According to r2SCAN+U with the gap of HSE06, with independent particles, rhombohedral nickel oxide Ni₅O₈ (R3̄m) (gap: HSE06, wavelength: 329, period: 90, width: 27, height: 135) has a real part of the film's complex refractive index at 329 nm of 3.35 and a thin-film extinction coefficient (k) at λ = 329 nm of 1.97.